Calculated properties

Y5SbBi4 (space group Immm, #71), point defect V_Bi⁰ (site 1 of 2), 30-atom supercell, elemental reference states by DFT (LDA) (remark: doubtful: it includes the strain energy of another functional's geometry) => formation energy 3.40 eV
TiSi3O8 (space group C2), neutral Si vacancy (site 1 of 2), 24-atom cell, from the pure elements by optB88-vdW (remark: doubtful: it includes the strain energy of another functional's geometry) => formation energy 15.04 eV
Ti4C2AsSe (space group P-6m2), neutral C vacancy, 32-atom cell, from the pure elements by PET-OMAD-S (machine-learned potential) => formation energy 2.74 eV
Mg3Y3AuAgCu (space group P3), neutral B interstitial, 27-atom cell, from the pure elements by DFT-PBEsol => formation energy 0.95 eV